Computed values

We ran HSE06 on Cd2Zn5Se7 [R3m] and found that its computed smallest direct gap is 1.864 eV.
When AlCu2Ti [P4/mmm] (P4/mmm-ordered, unlike-pair fraction 33%) is calculated with EAM (force field), the energy relative to the Fm-3m order is -39.76 meV/atom.
We ran PBEsol on Ga2GePtSr [I4mm] (pressure: 10 GPa) and found that its density of states within about 0.2 eV of the Fermi level is 0.351 states/eV per atom.
We ran HSE06 on Al3LuSc2O9 [P3m1] and found that its computed smallest direct gap is 3.713 eV.
When SSe2Y2 [R3m] is calculated with DD-RSH-CAM, the computed band gap is 3.12 eV.
We ran LDA on Ti2CoMg [F-43m] and found that its net moment is 0.00 μB/atom.
We ran MACE-MPA-0 (machine-learned potential) on InNa4ScTe8Y2 [C2/m] (remark: without LO-TO splitting) and found that its top optical phonon is 184 cm-1.
When Ac2O3 [P-3m1] (-3% biaxial strain in the (0001) plane, other dimensions held) is calculated with PBEsol, the hole mass (harmonic mean over directions) is 1.065 m_e, the energy relative to the unstrained cell is 34.77 meV/atom and the mean in-plane stress, positive in tension is -10.92 GPa.